Simulation summary

formula & symmetry & case & method & remark & surface energy γ [J m-2] \\
\hline
(11-20) B$_{3}$Ir surface & P6$_{3}$/mmc, no. 194 & film thickness 7.3 Å & r²SCAN+SOC & doubtful: it includes the strain energy of another functional's geometry & 2.01 \\
ZrCuGa & Pnma & (010) surface, 4.1 Å film & MACE-MPA-0 (machine-learned potential) & - & 1.48 \\
(110) Mn$_{2}$NbZr surface & P4/mmm, no. 123 & film thickness 6.5 Å & r²SCAN & doubtful: it includes the strain energy of another functional's geometry & 1.72 \\
Mg3Ru2PtSn3 & P-62m & (10-10) surface, 6.5 Å film & HSE & doubtful: it includes the strain energy of another functional's geometry & 1.31 \\
(001) Au$_{2}$Cu surface & I4/mmm, no. 139 & film thickness 21.9 Å & r²SCAN+SOC & doubtful: it includes the strain energy of another functional's geometry & 0.88 \\
(010) Ag$_{2}$AuF$_{6}$Ga surface & C2/m, no. 12 & film thickness 8.5 Å & r²SCAN & - & 0.33 \\
(010) ordered K$_{0.6}$Na$_{0.4}$I surface & Immm, no. 71 & film thickness 3.4 Å & r²SCAN+D3(BJ)-ATM & - & 0.17 \\
(101) NbRh surface & P4/mmm, no. 123 & film thickness 4.6 Å & PET-OMAD-S (machine-learned potential) & doubtful: the cells may differ in a second way, such as a distortion that only some of them made, so their differences needn't come from the stated change & 2.10 \\
(110) MgScY$_{2}$ surface & P4mm, no. 99 & film thickness 12.4 Å & GGA-PBEsol & - & 1.07 \\
Sc2BiSbO8 & Cmmm & (100) surface, 10.0 Å film & SevenNet-0 (machine-learned potential) & - & 1.17 \\
Ir2O2F3 & C2/c & (001) surface, 8.1 Å film & r²SCAN & - & 1.63 \\
(100) Ge$_{2}$Mn$_{2}$Zr surface & I4/mmm, no. 139 & film thickness 5.6 Å & HSE & doubtful: it includes the strain energy of another functional's geometry & 1.28 \\